Simulation summary

Compound, Space group, System, Functional, V/N [A^3/atom]
Cd2ZnTe3, I-4m2, -1% uniaxial strain along [001], GGA-PBEsol, 32.0
Ga3AlAs4, Amm2, at 8 GPa, RPBE+D3, 21.2